SnHgAg2Se3S (space group Cm, monoclinic) by HSE06 → computed smallest direct gap 0.61 eV, computed SOC-corrected band gap 0.54 eV, computed smallest direct gap including spin–orbit coupling (SOC) 0.54 eV
AuCoNa2O4 (space group Amm2, orthorhombic) by HSE06 → computed smallest direct gap 3.53 eV, computed SOC-corrected band gap 3.46 eV
Cs2PoI6 (space group Fm-3m, cubic) by HSE06 → computed smallest direct gap 2.48 eV, computed SOC-corrected band gap 1.51 eV, computed smallest direct gap including spin–orbit coupling (SOC) 1.51 eV
Ca2CoWO6 (space group C2/m) by HSE06 → computed smallest direct gap 3.29 eV, computed SOC-corrected band gap 3.14 eV
U2TlCs3Se6 (space group C2/m, monoclinic) by HSE06 → computed smallest direct gap 1.72 eV
BiBa3O6 (space group R-3, rhombohedral) by HSE06 → computed smallest direct gap 0.41 eV
SnCs2AsH (space group P2_1/m, monoclinic) by HSE06 → computed smallest direct gap 1.16 eV, computed SOC-corrected band gap 1.14 eV, computed smallest direct gap including spin–orbit coupling (SOC) 1.14 eV
Fe2SrAs2 (space group I4/mmm, tetragonal) by HSE06 → computed smallest direct gap 0.68 eV